DFT results

When InGaSSe (#187) (at a pressure of 6 GPa) is calculated with PBE+D3(BJ), the volume change is -11.96 %.
We ran GGA-PBEsol on PbHfO2S (P4/mmm) (at 7.5 GPa) and found that its volume change is -5.268 %.
When Al4Te2SeS (#156) (at a pressure of 2 GPa) is calculated with PBE+D3(BJ), the volume change is -5.613 %.
We ran GGA-PBEsol on ScAl4BN6 (P3m1) (at 3 GPa) and found that its volume change is -1.488 %.
When ordered Zr0.5Hf0.5O2 (#123) (at a pressure of 10 GPa) is calculated with GGA-PBEsol, the volume change is -3.512 %.
We ran r2SCAN meta-GGA on V2Se5 (#139) (at a pressure of 2 GPa) and found that its volume change is -4.211 %.
When SnCdS2 (#99) (at a pressure of 1 GPa) is calculated with rev-vdW-DF2, the volume change is -4.257 %.
When hcp Zn (P63/mmc) (at 5 GPa) is calculated with r2SCAN meta-GGA, the volume change is -5.883 %.